We ran DFT (PBEsol) on NiPtFeMn (#44) and found that its mean density of states in a window of roughly ±0.4 eV centred on E_F is 1.298 states/eV per atom and its largest atomic spin magnetic moment is 2.712 μ_B.

We ran HISS+SOC on TaHf₃S₂Se₆ (#10) and found that its mean density of states in a window of roughly ±0.4 eV centred on E_F is 0.217 states/eV per atom.

We ran HSE12 on Pb substituting for Ag (site 3 of 4) in Pt3Ag2 (P1) (1 in 12) and found that its mean density of states in a window of roughly ±0.4 eV centred on E_F is 0.438 states/eV per atom.

When NbW2S3Se3 (P3m1) is calculated with PBEsol+DMFT, the largest screened d-shell local moment in the paramagnetic phase is 0.218 μ_B and the largest instantaneous d-electron local moment is 1.698 μ_B.

We ran PET-MAD-S 1.6 (machine-learned potential) on Hf4NbMoC5N (P1) and found that its volume per atom is 11.7 A^3/atom.

When a Se_{Mo}× center in VMoS₂Se₂ (#187) (24-atom cell) is calculated with r²SCAN+D3(BJ), the mean density of states in a window of roughly ±0.4 eV centred on E_F is 0.402 states/eV per atom, the spin polarization ratio near the Fermi energy is -28.92 %, the total magnetization of the cell is 5.493 μ_B and the largest atomic spin magnetic moment is 0.994 μ_B.

We ran rev-vdW-DF2 on the (110) surface of NiMoTiHf (#99) (11.2 Å film) and found that its WF is 4.40 eV.

We ran DFT (PBEsol) on Li2ZnSi (P63/mmc) and found that its mean density of states in a window of roughly ±0.2 eV centred on E_F is 0.088 states/eV per atom.

We ran PET-OMAD-S (machine-learned potential) on Br substituting for Cl in BaBi4O6Cl2 (I4/mmm) (1 in 4) (remark: doubtful: it includes the strain energy of another functional's geometry) and found that its substitutional energy is 0.24 eV.

When a Cl_{O} center (4-fold site) in VCuMgO₄ (#63) (1 in 16) is calculated with hybrid DFT (HSE06), the lattice parameter a is 5.847 Å, the unit-cell edge length b is 8.711 Å, the c-axis length is 6.364 Å, the mean dopant–nearest-neighbour distance is 2.280 Å and the ΔV_atom/V_atom is 4.477 %.

We ran HISS+SOC on a (010) film of LaPTe (about 8 Å thick (on the ordered crystal's own axes)) and found that its ionization potential is 4.60 eV.

When Ag₂Au₅ (#15) is calculated with EAM (force field), the incompressibility is 148 GPa.

When Tl3PO4 (P63) is calculated with DFT (r2SCAN), the E_form is -1.72 eV atom⁻¹.

We ran DFT (r2SCAN) on Ag₄Au₈YLa (#123) and found that its calculated band gap is 0.00 eV.

We ran DFT (r2SCAN) on In₂₃CdSc₄Y₄ (#139) and found that its lattice parameter a is 9.103 Å and its c-axis length is 18.18 Å.

We ran DFT (r2SCAN) on the (101) surface of V8Cr (I4/mmm) (11.1 Å film) and found that its mean nearest-neighbour distance is 2.426 Å, its slab thickness between the outermost nuclei is 9.886 Å and its smallest interatomic separation is 2.348 Å.

When Ga₄NP₂Sb (#42) is calculated with hybrid DFT (HSE06) (remark: doubtful: the cell may not be fully relaxed), the volume per atom is 19.3 A^3/atom.

We ran DFT (r2SCAN) on a W_{Nb} center (site 2 of 3) in Nb₃TaN₄ (#38) (1 in 9) and found that its calculated E_LUMO − E_HOMO is 0.000 eV.

We ran DFT (PBEsol) on a V_{Ni}× center (site 1 of 2) in Ni₆PtCo (#187) (24-atom cell) and found that its mean density of states in a window of roughly ±0.4 eV centred on E_F is 1.472 states/eV per atom, its spin polarization ratio near the Fermi energy is -65.24 %, its total magnetization of the cell is 17.66 μ_B and its largest atomic spin magnetic moment is 1.938 μ_B.

When a Ge_{Ga} center (site 4 of 7) in AlGa₇Se₇S (#156) (1 in 21) is calculated with r²SCAN+rVV10 (remark: doubtful), the total magnetization of the cell is 0.250 μ_B and the largest atomic spin magnetic moment is 0.042 μ_B.

We ran DFT (PBEsol) on a V_{W}× center in RuWHfC (#187) (32-atom cell) and found that its mean density of states in a window of roughly ±0.4 eV centred on E_F is 0.578 states/eV per atom.

We ran r²SCAN+D3(BJ) on H₄MnS₂Cl₂ (#12) and found that its largest atomic spin magnetic moment is 4.511 μ_B.

We ran hybrid DFT (HSE06) on the (100) surface of Ga₄CuRh₃ (#139) (4.0 Å film) (remark: doubtful: it includes the strain energy of another functional's geometry) and found that its surface formation energy is 1.44 J m⁻².

We ran HISS on the (001) surface of V2CuGa (P21/m) (8.3 Å film) and found that its WF is 5.28 eV.

When MgGa2SnO6 (P-3m1) is calculated with mBEEF, the calculated largest eigenvalue gap in the neighborhood of the Fermi level is 1.012 eV and the calculated E_LUMO − E_HOMO is 1.012 eV.

We ran DFT (PBEsol) on Sn₄Ir₄Ti₄Li₃Na (#215) and found that its incompressibility is 153 GPa.

We ran hybrid DFT (HSE06) on a thin (112̄0)-oriented layer of ScRbS₂ (about 10 Å thick, with K for the outermost Rb) and found that its electron affinity (EA) is 2.26 eV.

When Hg substituting for Ga in LaRh3Ga2 (P6/mmm) (8.33% Hg) is calculated with WC, the mean density of states in a window of roughly ±0.4 eV centred on E_F is 0.524 states/eV per atom.

When Mo₂As₃ (#187) is calculated with DFT (r2SCAN), the ρ_calc is 7.766 g/cm3, the mean nearest-neighbour distance is 2.486 Å and the avg. distance from As to its 4 NNs is 2.511 Å.

We ran r²SCAN+rVV10 on the (101̄1) surface of AlB2-type MgB₂ (#191) (8.5 Å film) and found that its surface formation energy is 2.12 J m⁻².

When the (112̄0) surface of InCuAgPd₂ (#160) (4.3 Å film) is calculated with hybrid DFT (HSE06), the calculated band gap is 0.00 eV.

We ran HISS on the (101̄0) surface of Al₃MnY₃Ge₂ (#189) (6.0 Å film) (remark: not the ground state) and found that its WF is 3.03 eV.